Calculated properties

product complex of the gas-phase protolysis NiCp(NO) + HCl → NiCl(NO) + CpH, multiplicity: singlet / ωB97M-V//ωB97X-D3(BJ) (remark: not checked against measurements; spin-contaminated) / enthalpy relative to the separated reactants at 298 K: -11.8 kJ/mol
single W adatom on monolayer h-BN under 1.5% of biaxial tension / transition-state theory on PBEsol (remark: the same calculation in r2SCAN+rVV10 missed its lab check on barriers; a closer site of lower spin may have been missed; functionals disagree on its spin; the prefactor is assumed, and may be tenfold off; only a scale, as the barrier is under 3 kT) / adatom hop rate per path along the easy diffusion direction at 25 °C: 1.1e+12 s⁻¹ / adatom hop rate per path along the easy diffusion direction at 100 °C: 1.9e+12 s⁻¹ / adatom hop rate per path along the easy diffusion direction at 250 °C: 4e+12 s⁻¹ / adatom hop rate per path along the easy diffusion direction at 400 °C: 6.5e+12 s⁻¹
cubic Sc$_{2}$O$_{3}$ (Ia$\bar{3}$), cadmium-on-scandium substitution, 8a site, CN = 6 (O), d$_{avg}$ = 2.12 Å / DFT-r2SCAN (remark: this charge state isn't settled) / QTAIM charge of the Cd atom with the defect in the +1 charge state: 1.44 e / QTAIM charge of the Cd atom with the defect in the -1 charge state: 1.30 e
gas-phase dissociative ionization e⁻ + Mg(NH2)(NHtBu) → Mg(NHtBu)⁺ (rearranged) + NH2 + 2 e⁻ / PBE0-D3(BJ)//ωB97X-D3(BJ) (remark: not checked against measurements) / thermochemical threshold at 0 K: 10.07 eV
gas-phase dissociation Pt(NH2)(acac)⁺ → Pt(NH2) + acac⁺ (rearranged), acac: acetylacetonato / ωB97M-V//ωB97X-D3(BJ) (remark: not checked against measurements) / reaction energy for dissociation at 0 K: 4.24 eV
4H-SiC (P6$_{3}$mc), boron-on-silicon substitution paired with oxygen at an interstitial site, 4H polytype, charge 0, C1 but nearly Cs symmetry, local vibrational mode: the 3rd highest of 3 / DFT-r2SCAN (remark: may lie within the host's longitudinal optical band) / harmonic vibrational wavenumber: 992 cm^-1 / harmonic local-mode frequency with boron-10 substituted for the defect's boron-11 atom: 999 cm^-1 / harmonic LVM frequency with the defect's ¹⁶O replaced by ¹⁸O: 982 cm^-1 / ω$_{harm}$ (one ¹²C → ¹³C, 1.45 Å from defect O): 979 cm^-1
Si$_{0.5}$Ge$_{0.5}$(100)-(2×1) with one F per dimer atom, etch step (*Ge)GeF3 → *GeF + GeF2(g) (GeF2 leaving; once the site has reacted with 2 F2), surface unit cell of 1.22 nm² / ωB97M-V//r2SCAN+rVV10 (remark: r2SCAN+rVV10 missed its lab check on desorption; one random arrangement of the alloy; other bonds change too) / energy of reaction with the products at infinite separation: 1.35 eV / desorption energy (E$_{des}$) of the gas-phase product: 0.79 eV
bare (111)-oriented palladium surface, Si atom (in H6NSi3; bonded to 2 H and N, and to 3 Pd of the surface; one of 3 alike) of reacted trisilylamine (split into H6NSi3 (on Pd) and 3 × H (on Pd)), adsorption density 0.95 nm⁻² / r2SCAN ΔSCF on r2SCAN+rVV10 geometries (remark: its lab check passed, but had no case like this; other products may be lower) / binding energy of the Si 2p3/2 photoemission line (zero at the Fermi level, calibrated using one measured line): 100.16 eV